Computed values

formula & case & method & bond order (Wiberg) of the In–As linkage to the departing fragment & IAO-derived charge of the indium center [e] & IAO charge on the leaving As [e] & WBI of the forming In–Cl bond \\
\hline
the first transition state in the aqueous cleavage of the In-As bond of In(OH)2(H2O)-AsH2 (a cluster model of InAs) by HCl & 3 further explicit waters, etchant at 1 mol/L, its parts already together, a path on which the metal first binds the new group; at this point: In-Cl forms and In-O breaks & ωB97M-V/SMD//B3LYP-D4 & 0.94 & 1.19 & -0.14 & 0.25 \\